{"compound": "cubic BN (F-43m) doped with Ge on 6.25% of the N sites (5.3×10²¹ cm⁻³)", "system": "neutral impurities periodically arranged on sites of -43m symmetry, undoped crystal's r2SCAN cell dimensions, no spin-orbit interaction", "method": "TASK on r²SCAN geometries", "remark": "not checked against measurements; another form is close in energy, and other methods may prefer it; its carriers are neither clearly free nor bound; the valence band edge is ill-defined", "calculated second-lowest minority-spin impurity band in the forbidden gap, mean energy relative to the valence band edge [eV]": 2.15, "calculated E_bottom of the second-lowest minority-spin in-gap impurity band measured from the VBM [eV]": 1.69, "calculated top of the second-lowest minority-spin impurity band in the gap above the valence band edge [eV]": 2.62, "filling of the second-lowest minority-spin impurity band in the gap [%]": 53, "localization on Ge of the next-to-lowest minority-spin impurity band in the gap [%]": 35, "neighbor-atom character around Ge of the second-lowest in-gap impurity band in the minority-spin channel [%]": 27}
{"compound": "alpha-Al2O3", "space_group": "R-3c", "system": "V(O)-N(O) pair, total spin moment of 0 μB in the +3 charge state and 1 μB in the +2 charge state, with a metastable structure in the +2 charge state", "method": "DFT-r2SCAN", "remark": "it has rearranged away from the named sites; this method missed its lab check", "trap level Et − Ev (+3/+2) [eV]": 0.22, "trap depth Ec − Et (+3/+2) [eV]": 6.93}
{"compound": "gas-phase proton-transfer reaction Nb(NH2)F4 + NH3 → Nb(NH2)2F3 + HF", "method": "transition-state theory with Eckart tunneling on PW6B95-D3(BJ)//ωB97X-D3(BJ)", "remark": "the same calculation in ωB97M-V missed its lab check on rates", "log10 of the bimolecular rate constant in cm³/(molecule·s) at 100 °C (high-pressure limit)": -22.0, "log10 of the bimolecular rate constant in cm³/(molecule·s) at 200 °C (high-pressure limit)": -20.1, "log10 of the bimolecular rate constant in cm³/(molecule·s) at 300 °C (high-pressure limit)": -18.8, "log10 of the bimolecular rate constant in cm³/(molecule·s) at 400 °C (high-pressure limit)": -17.9}
{"compound": "Ti–O bond cleavage in Ti(OH)2F-OTi(OH)3 (a cluster model of TiO2) by H3PO4 in aqueous solution", "system": "3 additional explicit H₂O, etchant at 1 mol L⁻¹, path starting with binding of the new group at the metal center", "method": "r²SCAN-D4/SMD//B3LYP-D4", "remark": "this method missed its lab check; the vibrations don't confirm a saddle; includes the metal's uptake of water; the metal may hold too few waters; forms with a further bridge, which can be much lower, were left out", "G(TS3, Ti-O breaking) − ΣG(isolated reactants) at 25 °C [kJ/mol]": -11.4}
{"compound": "Si–O scission in Si(OH)3-OH by H3PO4(aq)", "system": "microsolvated by 2 extra waters, 1 mol/L etchant, associative route, not the most favorable path found", "method": "r²SCAN-D4/SMD//B3LYP-D4", "remark": "this method missed its lab check", "ΔG‡ at 25 °C (maximum rise in G from the reactants or any prior minimum) [kJ/mol]": 44.7}
{"compound": "wurtzite-phase ZnO(0001) layer between two copper (111) contacts held at the same potential", "system": "8 cation layers thick, fcc Cu strained to match the film, abrupt interfaces, single domain", "method": "r²SCAN+rVV10", "remark": "not checked against measurements; sensitive to the k-mesh; a band edge is near the Fermi level in r2SCAN+rVV10, so carriers may spill into the film", "through-thickness electric field in the film (positive along P, negative against it) [MV/cm]": 3.0}
{"compound": "gas-phase proton-transfer reaction Sc(OH)Cl2 + H2O → Sc(OH)2Cl + HCl", "method": "ωB97X-D3(BJ)", "S(products) − S(reactants) at 298 K and 1 bar [J/(mol K)]": 0.3, "ΔZPE of reaction [kJ/mol]": -8.6}
{"compound": "4H-SiC", "system": "H(i)-V(C) pair, C_h site, net magnetic moment 0 μB at q = +3 and 1 μB at q = +2, not the lowest-energy form but a metastable one at q = +3", "method": "HISS", "remark": "one charge is never the lowest (negative U); such values missed their lab check", "Eem for electron capture at q = +3 (vertical, if radiative) [eV]": 1.71, "E_opt (vertical), electron photoionization to the conduction band from charge +2 [eV]": 3.21, "vertical transition energy for radiative hole capture, initial charge state +2 [eV]": 0.47, "vertical excitation energy from the VBM to the defect level, initial charge state +3 [eV]": 1.97}
{"compound": "initially clean Si(100)-p(2×2) (asymmetric dimers) with 1.7 Br/nm² added", "system": "recoil ejection of Br from the surface, outward normal impulse on an outermost bromine atom bound to 1 surface silicon atom, 1.18 nm² simulation cell at 0 K", "method": "DFT-r2SCAN", "remark": "this method missed its lab check on differences between elements' cohesive energies", "rigid dissociation energy for loss of neutral Br (no atoms relaxed) [eV]": 3.64}
{"compound": "conversion of surface-bound SiH3N(C(CH3)(NCH(CH3)2))(CH(CH3)2) to surface-bound SiH2N(C(CH3)(NCH(CH3)2))(CH(CH3)2) plus one hydrogen adatom on the cobalt/silicon-terminated (110) face of CoSi2", "method": "rev-vdW-DF2", "remark": "it probably has a faster way to split", "Si-H separation at the saddle point for the dissociating bond [angstrom]": 1.76, "magnitude of the imaginary frequency at the transition state in the rigid-slab approximation [1/cm]": 253, "total net Bader charge of the adsorbed species in the TS geometry [e]": -0.23, "ZPE correction to the forward barrier [eV]": -0.11}
{"compound": "Si-H oxidation of SiH2(OH)-H by CH3COOOH(aq)", "system": "3 additional explicit water molecules, 1 M etchant, stepwise oxidation", "method": "r²SCAN-D4/SMD//B3LYP-D4", "remark": "this method missed its lab check; the change with temperature is unreliable", "log10 of the pseudo-first-order Eyring rate constant per bond in s⁻¹ at 80 °C and 1 mol/L etchant": 3.6}
{"compound": "gaseous Hacnac", "system": "name: 4-methylamino-3-penten-2-one", "method": "binary-encounter-Bethe (BEB) theory on G0W0 levels//ωB97X-D3(BJ)", "remark": "this method missed its lab check", "peak value of the total electron ionisation cross-section Q_ion [Å²]": 20.1}